formula, space group, method, result
tetragonal Be₂Pm₂GeO₇, "P-42₁m, #113", r²SCAN, distance to the next valence band 0.00 eV
PbGdAgS3, C2/m, r²SCAN, hole mass (along b) 0.39 m_e; hole mass (along c) 0.80 m_e
NdOs2Si2, I4/mmm, r²SCAN, elastic constant (C11) 293 GPa; elastic constant (C12) 98.7 GPa; elastic constant (C13) 104 GPa; elastic constant (C33) 223 GPa; elastic constant (C44) 95.8 GPa; elastic constant (C66) 119 GPa
monoclinic InScCl₆, "C2, #5", r²SCAN+rVV10, nearest neighbours (Sc–Cl) 2.49 Å; nearest neighbours (In–Cl) 2.53 Å
tetragonal PbNaRb₂F₆, "I4/m, #87", r²SCAN, largest spin moment within a sphere 0.17 μB
rhombohedral Ga₂Au₄MgY, "R-3m, #166", r²SCAN, interband ε2 (3 eV) 12; interband ε2 (5 eV) 6.1
tetragonal CuRh₃Y₂Si₄, "P-4m2, #115", r²SCAN, permittivity at 633 nm (ε1) -5.5; permittivity at 633 nm (ε2) 10
Na3V3O8, C2/m, r²SCAN+U, "electrons per atom (filled shells, V 3d) 3.0; band centre from the valence band top (filled shells, V 3d) -4.02 eV; electrons per atom (filled shells, O 2p) 4.9; band centre from the valence band top (filled shells, O 2p) -3.71 eV"